{"formula": "HfAs", "sg": "Cmcm", "xc": "HSE12s", "calculated bandgap energy [eV]": 0.00}
{"formula": "YAgSe2", "sg": "P212121", "case": "(001) surface, slab thickness = 13.6 Å", "xc": "HSE06", "electron affinity [eV]": 4.28}
{"formula": "Sr2RhCuO6", "case": "(100)-oriented slab, thickness ≈ 10 Å, N substituted for the outermost O", "xc": "HSE06", "E_vac − E_VBM [eV]": 5.01}
{"formula": "Zr6Sn2O", "sg": "P4/mnc", "case": "Hf atom occupying a Zr lattice site (13-fold site), 1 out of 24", "xc": "r²SCAN", "remark": "doubtful: two programs disagree under PBEsol", "average distance from the dopant atom to the nearest neighboring atom [Å]": 2.356}
{"formula": "LaRuSn3", "sg": "I4mm", "case": "(100) surface, slab thickness = 4.7 Å", "xc": "LDA", "remark": "doubtful", "electronic density of states near the Fermi level (within about 0.2 eV) [states/eV per atom]": 0.617}
{"formula": "CuCdBi", "sg": "F-43m", "xc": "HSE12", "calculated bandgap energy [eV]": 0.00}
{"formula": "Ca4Zn3Sn", "sg": "R-3m", "case": "(10-10) surface, slab thickness = 7.5 Å", "xc": "HSE06", "remark": "doubtful: it includes the strain energy of another functional's geometry", "surface energy [J m-2]": 0.76}
{"formula": "Ta3WIr4", "sg": "Pmmm", "xc": "vdW-DF-cx", "electronic density of states near the Fermi level (within about 0.4 eV) [states/eV per atom]": 0.651}